DFT results

Task: estimate the r2SCAN+U result for KFe$_{4}$O$_{7}$ [P312, trigonal] (element: K).
Answer: average K binding energy at interstitial sites 3.25 eV per atom, average potassium insertion voltage 3.25 V, volumetric swelling on potassium uptake 2.5 %, energy of the K-filled structure relative to competing phases -8 meV/atom and unsigned volume change on potassium uptake, per atom taken up 3.9 Å³